First-principles data

r2SCAN predicts that the substitutional-interstitial Ti-H pair (Ti on the Ru site) in Ru (P63/mmc) (96-site cell, d_pair = 1.98 Å, 4 host neighbors in common, CN(H–Ru) = 5) has a change in total relaxation volume on association of the two defects of -0.2 Å³, a maximum host-atom displacement of 0.05 angstrom, a net Bader charge of titanium of 1.43 e, a nearest Ti–Ru separation of 2.61 angstrom, an off-center displacement of Ti of 0.07 angstrom and a net Bader charge of hydrogen of -0.27 e.